{"compound": "tetragonal CuZr2 (001) surface", "system": "16.6 Å film", "method": "EAM (force field)", "surface formation energy [J m-2]": 1.30}
{"compound": "monoclinic ordered Ge0.5Si0.5O2", "space_group": "#4", "method": "PW91", "remark": "doubtful: it includes the strain energy of another functional's geometry", "formation enthalpy [eV/atom]": -2.17}
{"compound": "ferroelectric LiTaO3 (11-20) surface", "system": "5.2 Å film", "method": "r²SCAN+rVV10", "surface formation energy [J m-2]": 1.39}
{"compound": "tetragonal Hf3Ge2", "space_group": "#127", "system": "neutral missing hafnium atom (v_Hf) (4-fold site), 30-atom cell, Ge-rich", "method": "r2SCAN meta-GGA", "remark": "doubtful: it includes the strain energy of another functional's geometry", "formation energy E_f [eV]": 1.77}
{"compound": "cubic Cs2TeCl6 (111) surface", "space_group": "#225", "system": "5.8 Å film", "method": "DFT-LDA", "calculated min. direct gap [eV]": 2.812}
{"compound": "CoPtNi", "space_group": "P3m1", "method": "DFT (PBEsol)", "net magnetization [μ_B/atom]": 0.91}
{"compound": "EuGe2-type CaSi2 (11-20) surface", "system": "11.6 Å film", "method": "PET-OMAD-S (machine-learned potential)", "surface formation energy [J m-2]": 0.75}
{"compound": "WMoS3Se", "space_group": "P3m1", "system": "neutral Mo-on-W antisite, 24-atom cell, from the pure elements", "method": "revPBE", "remark": "doubtful: it includes the strain energy of another functional's geometry", "formation energy E_f [eV]": -0.33}